HSE06 gives the B-Hf pair (B_Al–Hf_Al) in aluminum nitride (charge 0, spin 1/2, about C1 symmetry, nucleus: Al with 4 N at 1.89 to 1.90 Å, 5.33 Å from the atom with the most spin) (remark: the isotropic part lacks core polarization) a ²⁷Al isotropic hyperfine coupling constant of 38.2 MHz and a ²⁷Al anisotropic hyperfine constant b (A∥ = a + 2b) of 1.69 MHz.
r2SCAN on HSE06 geometries predicts that interstitial Ni (Ni_i) in sapphire (alumina) (charge +1, spin 1/2, about Ci symmetry, nucleus: Al with 6 O at 1.84 to 1.99 Å, 3.68 Å from the atom with the most spin, mean of 2 alike) (remark: the isotropic part lacks core polarization) has a ²⁷Al isotropic hyperfine coupling constant of 4.24 MHz and a ²⁷Al anisotropic hyperfine constant b (A∥ = a + 2b) of 0.66 MHz.